Computed values

1. a-Zr24Ta6.8La1.6O67.5: r²SCAN+rVV10 (remark: a learned potential made the glass) dens. 6.258 g/cm^3, elastic modulus 132.607 GPa, ⟨CN_cation⟩ 6.606, average nearest-neighbor bond length 2.134 Å, ΔE_form -3.532 eV/atom
2. a-(Si0.65Ge0.35)O2: r²SCAN+rVV10 (remark: a learned potential made the glass) dens. 2.758 g/cm^3, elastic modulus 62.339 GPa, ⟨CN_cation⟩ 4.010, average nearest-neighbor bond length 1.666 Å, ΔE_form -2.524 eV/atom
3. amorphous Zr77Y23 oxide: r²SCAN+rVV10 (remark: a learned potential made the glass) mass density ρ_m 5.35 g/cm^3
4. a-Hf27.3Mg6.8La1.8O64.1: r²SCAN+rVV10 (remark: a learned potential made the glass) mass density ρ_m 8.51 g/cm^3
5. amorphous germanium-antimony-tellurium-selenium (22 at.% Ge, 20 at.% Sb, 48 at.% Te and 10 at.% Se): r²SCAN+rVV10 (remark: a learned potential made the glass) dens. 5.494 g/cm^3, elastic modulus 21.658 GPa, mean coordination number 2.720, average nearest-neighbor bond length 2.732 Å, ΔE_form -0.009 eV/atom
6. a-Si19.2Y10.8La6.1O63.8: r²SCAN+rVV10 (remark: a learned potential made the glass) mass density ρ_m 4.06 g/cm^3
7. amorphous Si52Al28B20 oxide: r²SCAN+rVV10 (remark: a learned potential made the glass) mass density ρ_m 2.40 g/cm^3
8. a-Al34.3Hf9.1O30.6N26: r²SCAN+rVV10 (remark: a learned potential made the glass) mass density ρ_m 4.95 g/cm^3